Computed values

According to rev-vdW-DF2, the band of the twist of CH2 bonded to C and N (mixed with the rock of CH3 bonded to C; 3 modes per cell) at the reacting site after the step O-H* + Hf(NEtMe)4 → O-Hf(NEtMe)3* + HNEtMe on a-SiO2 with 4.1 surface OH sites per nm² (cell area 1.5 nm²) (remark: such values missed their lab check in r2SCAN+rVV10; one small patch, and a learned potential made the glass; the product may have lower forms) has a harmonic wavenumber (intensity-weighted mean) of 1282 cm-1.
At the r2SCAN+rVV10 level, the band of the bend of OH bonded to Si (mixed with the motion of the slab's own bonds; 9 modes per cell) on OH–Si(111) with one OH on every atop site (cell area 1.2 nm²) (remark: an idealized termination) shows a harmonic wavenumber (intensity-weighted mean) of 943 cm-1 and a harmonic wavenumber with D in place of H of 697 cm-1.
At the PBEsol at r2SCAN's lattice level, the Hf-Mg pair (Hf_Si–Mg_Si) in β-Si3N4 in P6_3/m, No. 176 (charge -1, C1 but nearly Cs symmetry, local vibrational mode: the 2nd highest of 2, mostly of atoms other than the defect's Mg) shows a harmonic wavenumber of 1178 cm-1.
At the DFT (PBEsol) level, the band of the torsion of OH bonded to Hf (mixed with the bend of OH bonded to two Hf; the higher in wavenumber of 2 such; one mode per cell) on a-HfO2 with 6.7 surface OH sites per nm² (cell area 1.2 nm²) (remark: such values missed their lab check in r2SCAN+rVV10; one small patch, and a learned potential made the glass) shows a harmonic wavenumber of 701 cm-1.
At the rev-vdW-DF2 level, the band of the C-H stretch of CH bonded to two C and Hf (the lower in wavenumber of 2 such; one mode per cell) at the reacting site after the step O-H* + Hf(MeCp)2Me(OMe) → O-Hf(MeCp)2(OMe)* + CH4 on hydroxylated α-Al2O3(0001) with a bridging OH density of 15.3 nm⁻² (cell area 1.4 nm²) (remark: such values missed their lab check in r2SCAN+rVV10; the product may have lower forms) shows a harmonic wavenumber of 3043 cm-1.